HSE06 run on NaLi2CrO4 in I-42m, no. 121, (100) slab, slab thickness = 7.5 Å (remark: doubtful) finished: electron affinity = 5.10 eV
HSE06 run on scheelite-type cesium pertechnetate, (100) slab, slab thickness = 9.0 Å finished: electron affinity = 3.70 eV
rVV10 run on K3Cl2I in P-3m1, no. 164, (11-20) slab, slab thickness = 11.4 Å finished: electron affinity = 2.02 eV
PBEsol run on SnGeO4 in Pmmm, no. 47, (100) slab, slab thickness = 7.6 Å finished: electron affinity = 6.16 eV
r2SCAN run on SrSbS2I in P21/m, no. 11, (010) slab, slab thickness = 13.1 Å finished: electron affinity = 3.07 eV
r2SCAN run on Cs2PaF7 in C2/c, no. 15, (001) slab, slab thickness = 3.5 Å finished: electron affinity = 3.07 eV
HSE06 run on Y3Sc2InN6 in Cmmm, (010) surface, 14.2 Å film finished: electron affinity = 2.52 eV
AM05 run on RbNaPb2As2 in P3m1, no. 156, (11-20) slab, slab thickness = 8.5 Å finished: electron affinity = 2.63 eV
PBEsol run on SrHfP2 in R3m, no. 160, (11-20) slab, slab thickness = 7.6 Å finished: electron affinity = 3.29 eV
rSCAN run on scandium oxychloride (ScOCl), iodine at the chlorine position in a sheet, substitution level 1/8 (remark: doubtful) finished: electron affinity = 3.87 eV
optB88-vdW run on LiSnBr3 in P21/m, no. 11, (010) slab, slab thickness = 6.5 Å finished: electron affinity = 3.99 eV
PBEsol run on GaAl3BAs5 in Imm2, no. 44, (100) slab, slab thickness = 7.7 Å finished: electron affinity = 4.59 eV